With rev-vdW-DF2, we obtain for *SiBrCH3 → *CH3 + *SiBr on the Si-terminated (112) facet of tetragonal-phase MoSi2 (remark: the surface itself rearranges) a length of the breaking C-Si bond in the transition state of 2.14 Å, a ν‡ (magnitude of the imaginary frequency, fixed slab) of 147 cm-1, a net atomic Bader charges summed over the adsorbate in the transition state of -0.33 e and a ΔZPE‡ (forward) of -0.05 eV.
Calculations on an O atom (bonded to 1 In, 1 Ga and 1 Zn; 2.42 Å from the defect) at an O vacancy holding two H (charge +2; as one H on metal and a hydroxyl; the missing O was bonded to 2 In, 1 Ga and 1 Zn; nearest metals Zn at 2.0 Å, Ga at 2.1 Å, In at 2.6 Å, In at 2.7 Å and Ga at 3.3 Å) in amorphous InGaZnO4 of low density (4.75 g/cm³) with r²SCAN (remark: not checked against measurements; a learned potential made the glass; without the cell's charged background, about 0.2 eV higher per unit of positive charge; with the core hole its sign may differ) yield an initial-state contribution to the O 1s binding energy shift from the average over O atoms in the defect-free film of 0.15 eV and an initial-state chemical shift of the O 1s XPS binding energy from the same atom's defect-free value of -0.06 eV.
With rev-vdW-DF2, we obtain for Ru_Ti in γ-TiAl(110) (Al termination, site depth 4.2 Å) (indices given with respect to the four-atom unit cell) a signed vertical distance of Ru above the clean slab's top atoms of -4.16 Å, a Ru displacement from the ideal lattice site of 0.00 Å, a minimum Ru–Ti interatomic distance of 2.74 Å, a minimum Ru–Al interatomic distance of 2.78 Å, a Ru Bader charge of -2.10 e and a maximum displacement of the host atoms of 0.10 Å.
With r2SCAN+rVV10, we obtain for indium-doped GaN, hexagonal BN-like polymorph with planarity enforced, 33.3% cation-site doping (wz (0001) in-plane lattice, ε_∥ = +3%, 1 SQS, Ga32In16N48) an average AIM (Bader) charge of Ga of 1.68 e, an average AIM (Bader) charge of In of 1.63 e and an average AIM (Bader) charge of N of -1.66 e.
With HSE, we obtain for a Ga dangling bond (backed by three N) with added Cl near the interface of SiO2 on the polar faces of GaN (interface 1 (SiO2 on Ga-polar GaN(0001)), 0.7 Å into the GaN) (remark: one site in one model; shallow levels aren't counted; a lower structure may be missing; the passivant also bonds to other atoms; the passivant doesn't stay bonded at the defect; the defect moves or rebonds away from this site) an equilibrium charge state with E_F = E_VBM of GaN of 2 e and a favored charge state under n-type-limit conditions, E_F = E_C of GaN of 0.00 e.
Calculations on a C atom (bonded to H, 2 C and Ru; one of 4 alike) of intact adsorbed tricarbonyl(1,3-cyclohexadiene)ruthenium on bare (0001)-oriented ruthenium surface (coverage 0.99 × 10¹⁴ cm⁻²) with r2SCAN ΔSCF on r2SCAN+rVV10 geometries (remark: its lab check passed, but had no case like this; at best metastable, as a reacted form is lower; a charge-transfer final state, so the main line may lie higher) yield a C 1s core-electron binding energy (CEBE) from E_F on a scale anchored to one measured line of 283.92 eV.
With CCSD(T)//ωB97X-D3(BJ), we obtain for the gas-phase dissociative electron attachment e⁻ + SeMe(SiH3) → Se(SiH3) + CH3⁻ (remark: not checked against measurements) a thermodynamic energy threshold E_thr at 0 K of 2.58 eV.
Calculations on thermal ALD of Ni2Si on Ni-terminated δ-Ni2Si(100) (axes b < a < c) from Ni(tmeda)Cl2, then SiH3N(CH3)2 (doses: 10 Pa for 2 s then 100 Pa for 10 s, with 5 s purges, tmeda: tetramethylethylenediamine) with a mean-field microkinetic model on RPBE//rev-vdW-DF2 (worse than guessing on published processes) (remark: this model missed its lab check; growth from the precursor alone may be false; the model has no sink for the precursor's carbon, so any that stays limits growth; some by-products' volatility is assumed; the precursor may be bound too weakly, as this method favours another spin; saturation is unsure, as dense layers rebuild the surface; self-limited growth, off the film's composition; the amount may depend on the film's assumed reach) yield a net per-cycle Ni growth at 400 °C of 16 atoms/nm² and a net per-cycle Si growth at 400 °C of 20 atoms/nm².
With LAK on r2SCAN geometries, we obtain for a Ga atom (bonded to 5 O; to 4 O without the defect; 3.03 Å from the defect) at an O vacancy holding two H (charge 0; as two H on metals; the missing O was bonded to 2 In, 1 Ga and 1 Zn; nearest metals In at 2.1 Å, In at 2.1 Å, Ga at 2.3 Å, Zn at 2.8 Å and Ga at 3.3 Å) in In-Ga-Zn oxide (amorphous, 3:1:2 metal atomic ratio) (remark: such values missed their lab check; a learned potential made the glass; includes a lasting rearrangement of the glass) a ⁷¹Ga QCC (C_Q) of 22.6 MHz.
Calculations on Hf0.5Zr0.5O2:Y (Pca2₁, 6.25% cation-site substitution, 1.56% of O sites vacant for charge balance) ((001) film under -1% biaxial strain, one quasirandom Hf15Zr15Y2O63 supercell, lowest of the unconstrained polarization-reversal paths found, 32 f.u. reversed) with GGA-PBEsol (remark: not checked against measurements) yield a polarisation switching barrier of 29.8 meV per formula unit.
With r2SCAN with HSE06 band edges, we obtain for an Ir-for-Si substitution (IrSi) in α-quartz silicon dioxide (remark: such peaks were too low in GaN) an emission peak energy for radiative hole capture in charge state -1 of 3.55 eV.
With DD-PBE0, we obtain for interstitial fluorine in amorphous indium gallium zinc oxide (In:Ga:Zn = 1:2:1) (at a site where it rests at charge -1 as a fluoride ion, with F bonded to Ga at 2.18 Å, In at 2.19 Å, Zn at 2.49 Å, Fermi level at the conduction band minimum, against ½F2) (remark: a learned potential made the glass; not checked against measurements; one site in one model) an E_f (q = -1) of -3.54 eV.
With scalar-relativistic r2SCAN, we obtain for the Ar–Cs pair (neutral atoms, isolated) (lowest-energy spin-unrestricted solution found) a total spin squared ⟨S²⟩ at an interatomic distance of 2 Å of 0.75, a total spin squared ⟨S²⟩ at an interatomic distance of 2.2 Å of 0.75, a total spin squared ⟨S²⟩ at an interatomic distance of 2.4 Å of 0.75, a total spin squared ⟨S²⟩ at an interatomic distance of 2.6 Å of 0.75, a total spin squared ⟨S²⟩ at an interatomic distance of 2.8 Å of 0.75 and a total spin squared ⟨S²⟩ at an interatomic distance of 3 Å of 0.75.
Calculations on one CO molecule in hydrogenated amorphous silicon carbonitride (SiCN:H) with 39% H (modelled as Si36N22C28H54) with transition-state theory on r2SCAN+rVV10 (remark: not checked against measurements; the glass is a bond-switching model; for the intact gas, which may also react with the glass; uncertain by an order of magnitude or more; a real film may be far more permeable; in some cells the gas only turns or shifts at the saddle) yield a log10 permeability in mol/(m s Pa) at 25 °C (dilute-gas limit, median of 5 cells) of -22.2, a log10 permeability in mol/(m s Pa) at 200 °C (dilute-gas limit, median of 5 cells) of -19.5 and a log10 permeability in mol/(m s Pa) at 400 °C (dilute-gas limit, median of 5 cells) of -18.1.
With detailed balance with unit sticking on rev-vdW-DF2, we obtain for CO adsorbed on Al/Co-terminated CoAl(110) (remark: this method missed its lab check on binding energies) a log10 k_des(200 °C) in s⁻¹ of -7.9, a log10 k_des(300 °C) in s⁻¹ of -3.8 and a log10 k_des(400 °C) in s⁻¹ of -0.9.
Calculations on a N–H defect pair (N_O–H_i) in alpha-aluminum oxide (#167) (charge 0, C1 symmetry, local vibrational mode: the highest of 3, mainly a stretch of N-H) with HSE06 at r2SCAN's lattice yield a harmonic frequency of 3417 cm-1.
With r2SCAN ΔSCF on HSE06 geometries, we obtain for a Si atom (bonded to 1 H at 1.48 Å and 3 C at 1.84 to 1.88 Å; bonded to the added H; 0.9 Å into the 4H-SiC from the interface at the Si face (0001) of 4H-SiC) at interstitial H (charge +1; 0.6 Å into the amorphous SiO2 from the interface at the Si face (0001) of 4H-SiC) in a stack of SiO2 on 4H-SiC(0001) and (000-1) (remark: atoms' shifts narrowly missed their lab check; one small model of the interface; the frozen core made Si's shifts 12% too large in test molecules) a Si 2p CLS vs. the same atom with the defect absent of 0.47 eV.
Calculations on the decomposition of chemisorbed or physisorbed SiH3 to surface-bound SiH2 and H on Co/Si-terminated CoSi(100) with optB88-vdW//rev-vdW-DF2 (remark: not checked against measurements) yield a Δ_rE for separately adsorbed species of 0.09 eV.
Calculations on the gas-phase reaction Si(OCH3)3(CH2CH2CH3) + HOSiH2OSiH2OH → Si(OCH3)2(CH2CH2CH3)(OSiH2OSiH2OH) + CH3OH (path: proton relay through the neighboring OH; second reactant: a molecular model of a pair of neighbouring silanols; surface modeled: silica) with transition-state theory with Eckart tunneling on ωB97M-V//ωB97X-D3(BJ) (remark: not checked against measurements; the direct proton transfer may be lower) yield a log10 of the ratio of reaction rate to collision rate at 100 °C in the high-pressure limit of -19.8, a log10 of the ratio of reaction rate to collision rate at 200 °C in the high-pressure limit of -17.6, a log10 of the ratio of reaction rate to collision rate at 300 °C in the high-pressure limit of -16.2 and a log10 of the ratio of reaction rate to collision rate at 400 °C in the high-pressure limit of -15.2.
Calculations on a surface Ti atom (bonded to 5 N, and to O of the adsorbate; 0.1 Å above the adsorbate-free surface's top heavy atom; one of 2 alike) beside intact adsorbed O2 on bare TiN(100) (coverage 0.86 per nm²) with PBEsol ΔSCF on r2SCAN+rVV10 geometries (remark: its lab check passed, but had no case like this; its calibration, in a metal, may not carry over) yield a Ti 2p3/2 core-electron binding energy (CEBE) from E_F on a scale anchored to one measured line of 455.20 eV.
Calculations on interstitial oxygen in amorphous indium gallium zinc oxide (In:Ga:Zn = 1:3:6) (site forming a peroxide in charge state 0, one O bonded to Ga (1.88 Å) and Zn (2.04 Å), the other to Ga (1.99 Å) and Zn (2.00 Å), Fermi level at the CBM, relative to ½O2) with DD-PBE0 (remark: a learned potential made the glass; not checked against measurements, and a related check on crystals missed; a single hole may be bound too weakly; one site in one model; a lower form of another sort isn't counted) yield an E_f (q = -1) of 0.37 eV.
With r2SCAN+rVV10, we obtain for AlMe2Cl adsorbed on bare Ti(0001) (coverage 0.84 per nm², intact) (remark: this method missed its lab check; the slab's magnetism is unchecked; the slab's magnetism is probably much exaggerated; counts from the monomer, though the vapour can be largely dimers; at best metastable, as a reacted form is lower in r2SCAN+rVV10) a binding energy to the surface (negative if bound) of -2.27 eV.
With r2SCAN on r2SCAN+rVV10 geometries, we obtain for one CO molecule in organosilica glass (SiCOH) with equimolar CH3 and Si (model composition Si22C22O33H66) (lowest-energy site in one cell, centered 2.7 Å from the nearest atom of the pristine glass, shortest contact O–H 2.52 Å) (remark: not checked against measurements; the glass is a bond-switching model) a gas insertion energy E_ins (w.r.t. the free gas, negative for binding) of -0.05 eV.
With rev-vdW-DF2//r2SCAN+rVV10, we obtain for initially bare anatase TiO2(101), after replacing 1.7 O per nm² by 2 Cl each (1.16 nm² cell) a surface-modification-induced change in vacuum level relative to the electrostatic potential at the slab center of 0.73 eV.